Computed values

Formula & Symmetry & System & Theory & Remark & Result \\
\hline
anatase (TiO2) & - & Mg on the Ti site & HSE06 & the host may rearrange around Mg_Ti(+2) & net spin moment (charge +2) 2 μB \\
cubic GaAs & - & H interstitial adjacent to Si on the Ga site & HSE06 & - & net spin moment (charge +2) 0 μB; net spin moment (charge 0) 0 μB \\
Ti2VO6 & P42/mnm & (101) surface, ending in O over V, from the bulk band edges & r2SCAN+U & - & electron affinity 5.10 eV \\
ordered Mg0.5Cd0.25Zn0.25S & I-42m, no. 121 & vacancy on the Zn sublattice & r2SCAN with HSE06 band edges & further charges may be stable & unpaired electrons (charge +3) 1; unpaired electrons (charge +2) 0.00; unpaired electrons (charge 0) 0.00; unpaired electrons (charge -1) 1; unpaired electrons (charge -2) 0.00 \\